DFT results

| compound | symmetry | case | functional | remark | γ_surf [J/m2] | experiment |
|---|---|---|---|---|---|---|
| C54 titanium disilicide | Fddd | (0 0 1) facet, 10.6 Å film | GGA-PBEsol | - | 2.12 | - |
| RuPdNiSi6 | I4mm | (100) surface, 5.9 Å film | PET-OMat-S (machine-learned potential) | - | 1.17 | - |
| Ga2Al3P5 | Cm | (010) surface, 5.8 Å film | MACE-MPA-0 (machine-learned potential) | - | 0.79 | - |
| D022-TiGa3 | - | (1 0 0) facet, 3.8 Å film | SevenNet-l3i5 (machine-learned potential) | - | 1.20 | - |
| orthorhombic TiTaGe2Si2 | F222 | (1 1 0) facet, 8.4 Å film | GGA-PBE | doubtful: it includes the strain energy of another functional's geometry | 2.05 | - |
| B1 magnesium selenide | - | (0 0 1) facet, 10.9 Å film | GGA-PBE | doubtful: it includes the strain energy of another functional's geometry | 0.29 | - |
| monoclinic CoCu3 intermetallic | C2/c | (0 0 1) facet, 5.3 Å film | GGA-PBEsol | - | 2.14 | - |
| orthorhombic Fe5PtNi4 intermetallic | Pmmm | (1 1 0) facet, 4.2 Å film | r²SCAN | doubtful: it includes the strain energy of another functional's geometry | 2.19 | - |
| RhCuAl4 | I422 | (100) surface, 6.0 Å film | GGA-PBE | doubtful | 1.61 | - |
| 4H-zinc selenide | - | (10-10) facet, 10.3 Å film | GGA-PBEsol | - | 0.48 | ZnSe (F-43m): surface energy 0.6 J/m² ((110) face, fracture energy, fracture experiments) |
| Cu3Au-type TiPt3 | - | (1 1 1) facet, 6.8 Å film | PET-OMAD-S (machine-learned potential) | - | 1.87 | - |
| lacunar spinel GaNb4Se8 | - | (0 0 1) facet, 10.4 Å film | DFT-LDA | doubtful: it includes the strain energy of another functional's geometry | 0.56 | - |
| orthorhombic ordered Ta0.4Nb0.6N | Amm2 | (0 1 0) facet, 14.8 Å film | PET-MAD-S 1.6 (machine-learned potential) | - | 3.46 | - |
| monoclinic CoCu2 intermetallic | C2/m | (1 0 0) facet, 12.2 Å film | MACE-MPA-0 (machine-learned potential) | - | 1.77 | - |
| orthorhombic tungsten titanium oxide (WTiO4) | Cmmm | (0 1 0) facet, 3.4 Å film | GGA-PBEsol | - | 1.18 | - |
| zinc-blende GaAs | F-43m | (110) surface, 18.3 Å film | MACE-MPA-0+D3(BJ) (machine-learned potential) | - | 0.83 | surface energy 0.86 J/m² (zinc-blende, (110) face) |
| anti-CdI2-type Ti2O | P-3m1 | (10-10) surface, 12.8 Å film | GGA-PBE | doubtful: it includes the strain energy of another functional's geometry | 2.63 | - |
| α-gallium oxide | R-3c | (0001) facet, 9.0 Å film | PBEsol+D3 | doubtful: it includes the strain energy of another functional's geometry | 1.73 | - |
| tetragonal MnFeNi intermetallic | I4mm | (1 1 0) facet, 3.4 Å film | GGA-PBEsol | - | 2.77 | - |
| PbSb2O6-type calcium metaantimonate | P-31m | (11-20) facet, 7.9 Å film | GGA-PBE | doubtful: it includes the strain energy of another functional's geometry | 1.28 | - |
| tetragonal TiWRh2 intermetallic | P4/mmm | (1 1 0) facet, 5.9 Å film | PET-OMAD-S (machine-learned potential) | - | 2.58 | - |
| trigonal AlB2P2As | P3m1 | (11-20) facet, 5.2 Å film | GGA-PBE | - | 0.98 | - |
| Sc3InAlN5 | Imm2 | (010) surface, 9.0 Å film | GGA-PBE | - | 0.95 | - |
| tetragonal potassium bifluoride | - | (1 0 0) facet, 8.2 Å film | r²SCAN | - | 0.30 | - |
| hexagonal ordered Mg0.5Zn0.5Se | P63mc | (10-10) facet, 7.2 Å film | MACE-MPA-0 (machine-learned potential) | - | 0.38 | - |
| hexagonal Ni3Sn intermetallic | P63/mmc | (0001) facet, 4.3 Å film | GGA-PBEsol | doubtful: it includes the strain energy of another functional's geometry | 1.68 | - |
| rock-salt silver chloride | - | (0 0 1) facet, 16.9 Å film | r²SCAN | doubtful: it includes the strain energy of another functional's geometry | 0.24 | - |
| rhombohedral Ga2NP | R3m | (11-20) facet, 7.0 Å film | PBE+D3(BJ) | doubtful: it includes the strain energy of another functional's geometry | 0.74 | - |
| trigonal gallium aluminum nitride (GaAl2N3) | P3m1 | (11-20) facet, 9.4 Å film | GGA-PBE | doubtful: it includes the strain energy of another functional's geometry | 2.12 | - |
| 4H-silver | P63/mmc | (0001) facet, 11.9 Å film | RPBE | - | 0.52 | Ag (Fm-3m): mean surface energy 1.14 J/m² (crystal-vapor) |
| M'-type yttrium tantalate | - | (0 1 0) facet, 16.6 Å film | GGA-PBEsol | doubtful: it includes the strain energy of another functional's geometry | 0.75 | - |
| L12 Pd3Sn | Pm-3m | (1 1 1) facet, 9.2 Å film | GGA-PBEsol | - | 1.42 | - |